DFT results

antiparallel bilayer of GaSe-type AlS on GaS in AbbA CbbC stacking, sites lettered from the bottom, anions in capitals, strained to a common lattice by optB86b-vdW (remark: not checked against measurements) → relative energy with respect to AbbA BaaB stacking 0.85 meV per unit cell, van der Waals gap (distance between facing atomic planes) 3.148 Å, electrostatic potential offset between vacuum plateaus (top minus bottom) 42.4 mV, interlayer shear mode frequency in the rigid-layer approximation 18.3 cm⁻¹, ω_LBM (rigid layers) 34.6 cm⁻¹
bilayer of GaSe-type Ga2SSe (S-Ga-Ga-Se from the bottom) midway between AbbA BaaB and AbbA CbbC stacking, sites lettered from the bottom, anions in capitals by LDA (remark: not checked against measurements) → relative energy with respect to AbbA BaaB stacking 13.94 meV per unit cell, van der Waals gap (distance between facing atomic planes) 3.203 Å, electrostatic potential offset between vacuum plateaus (top minus bottom) 420.6 mV